Calculated properties

r²SCAN with HSE06's shift gives amorphous Si0.451C0.378N0.171:H (18 at.% H, mass density 2.300 g cm⁻³) (remark: a learned potential made the glass; this method failed a lab check: refractive index) a refractive index at 633 nm of 2.223.